| Compound | Space group | Functional | Result |
|---|---|---|---|
| Cr1 O6 Te1 Zn1 | P-31c | r²SCAN shifted to the HSE06 gap | refractive index at long wavelengths 2.24; electronic permittivity 5.04; refractive index at 589 nm 2.51; birefringence at long wavelengths 0.310; birefringence at 589 nm 0.474; onset of direct absorption at 1 per μm 2.28 eV |
| Cd2 F8 Ga1 Na1 | Cmmm | r²SCAN shifted to the HSE06 gap | refractive index at long wavelengths 1.47; electronic permittivity 2.15; refractive index at 589 nm 1.47; birefringence at long wavelengths 0.025; birefringence at 589 nm 0.025; Abbe number 76 |
| K3 Nd3 Pa1 S8 | R-3m | r²SCAN+rVV10 shifted to the HSE06 gap | refractive index at long wavelengths 2.11; electronic permittivity 4.47; refractive index at 589 nm 2.09; birefringence at long wavelengths 0.164; birefringence at 589 nm 0.095; onset of direct absorption at 1 per μm 1.89 eV |
| Fe2 O14 P4 Sr1 | P-1 | r²SCAN+U shifted to the HSE06 gap | refractive index at long wavelengths 1.73; electronic permittivity 2.99; refractive index at 589 nm 1.76; birefringence at long wavelengths 0.040; birefringence at 589 nm 0.050; Abbe number 27 |
| Cu2 I4 Rb1 Tl1 | I222 | r²SCAN+rVV10 shifted to the HSE06 gap | refractive index at long wavelengths 2.10; electronic permittivity 4.43; refractive index at 589 nm 2.21; birefringence at long wavelengths 0.063; birefringence at 589 nm 0.051; Abbe number 14 |
| CaMgIn4S8 | R3m | r²SCAN shifted to the HSE06 gap | refractive index at long wavelengths 2.44; electronic permittivity 5.94; refractive index at 589 nm 2.67; birefringence at long wavelengths 0.024; birefringence at 589 nm 0.022; onset of direct absorption at 1 per μm 1.93 eV |
| As2 Ce1 F2 O6 | P-3m1 | r²SCAN+rVV10 shifted to the HSE06 gap | refractive index at long wavelengths 1.80; electronic permittivity 3.23; refractive index at 589 nm 1.85; birefringence at long wavelengths 0.145; birefringence at 589 nm 0.165; Abbe number 20 |
| Ir2 S5 Sn1 | P2/m | r²SCAN+rVV10 shifted to the HSE06 gap | refractive index at long wavelengths 3.21; electronic permittivity 10.3; refractive index at 589 nm 3.69; birefringence at long wavelengths 0.052; birefringence at 589 nm 0.062; onset of direct absorption at 1 per μm 1.92 eV |
| Cl1 Pb1 Se1 Tl1 | R3m | r²SCAN shifted to the HSE06 gap + spin-orbit coupling | refractive index at long wavelengths 2.89; electronic permittivity 8.36; refractive index at 589 nm 3.46; birefringence at long wavelengths 0.004; birefringence at 589 nm 0.072; onset of direct absorption at 1 per μm 1.30 eV |
| Cr1 O4 Pd1 | Cmcm | r²SCAN shifted to the HSE06 gap | refractive index at long wavelengths 2.76; electronic permittivity 7.64; refractive index at 589 nm 3.96; birefringence at long wavelengths 0.107; birefringence at 589 nm 1.005; onset of direct absorption at 1 per μm 2.13 eV |
| Cu2 S2 Te1 Zr1 | C2/m | r²SCAN shifted to the HSE06 gap | refractive index at long wavelengths 3.21; electronic permittivity 10.3; refractive index at 589 nm 3.39; birefringence at long wavelengths 0.558; birefringence at 589 nm 0.466; onset of direct absorption at 1 per μm 0.96 eV |
| Cl6 Cs3 In1 Tl2 | C2/m | r²SCAN+rVV10 shifted to the HSE06 gap | refractive index at long wavelengths 1.82; electronic permittivity 3.30; refractive index at 589 nm 1.87; birefringence at long wavelengths 0.013; birefringence at 589 nm 0.012; Abbe number 23 |
| KN2SO2F5 | P21/m | r²SCAN+rVV10 shifted to the HSE06 gap | refractive index at long wavelengths 1.57; electronic permittivity 2.47; refractive index at 589 nm 1.59; birefringence at long wavelengths 0.217; birefringence at 589 nm 0.241; Abbe number 41 |
| Cs₂NaCmI₆ | Fm-3m | r²SCAN+rVV10 shifted to the HSE06 gap | refractive index at long wavelengths 1.85; electronic permittivity 3.43; refractive index at 589 nm 1.90; Abbe number 25; onset of direct absorption at 1 per μm 4.27 eV; calculated onset above band gap 0.12 eV |
| Eu1 H4 Zn1 | Pnma | r²SCAN shifted to the HSE06 gap | refractive index at long wavelengths 2.42; electronic permittivity 5.84; refractive index at 589 nm 2.98; birefringence at long wavelengths 0.063; birefringence at 589 nm 0.204; onset of direct absorption at 1 per μm 1.87 eV |
| Cd1 Cu2 Ge1 Se1 Te3 | Cm | r²SCAN+rVV10 shifted to the HSE06 gap | refractive index at long wavelengths 3.45; electronic permittivity 11.9; refractive index at 589 nm 3.07; birefringence at long wavelengths 0.236; birefringence at 589 nm 0.055; onset of direct absorption at 1 per μm 0.78 eV |